Simulation summary

With r2SCAN, we obtain for Ti9In3O2 (C2/m) a calculated density of 6.12 g cm⁻³, a decomposition energy (negative if stable) of 38 meV atom⁻¹, an E_coh of 4.90 eV/atom and a DOS at the Fermi level of 0.45 per eV per atom.
Calculations on a neutral O vacancy in Cd2FeSbO6 (R3) with r2SCAN+U yield a change in total cell magnetization due to one vacancy of 0.00 μ_B.
Calculations on the (100) surface plane of LiSiBO4 (I-4) with r2SCAN+rVV10 yield a surface formation energy of 1.39 J m⁻².
With r2SCAN, we obtain for RaV2O6 (Pnma) a heat of formation of -2.77 eV/atom.
With r2SCAN, we obtain for TbMgAg (P-62m) (remark: 4f moments left out) a net magnetization of 0.00 μB/atom.
With r2SCAN, we obtain for Ti4Al2CN (P-3m1) a heat of formation of -1.04 eV/atom.
With HSE06, we obtain for wurtzite-derived Mg2SbN3 a heat of formation of -0.39 eV/atom.
With r2SCAN, we obtain for tetragonal TlSe (I4/mcm) a heat of formation of -0.38 eV/atom. Measurements on it find a formation enthalpy of -61.1 kJ/mol, or -0.317 eV/atom (tetragonal, 298 K).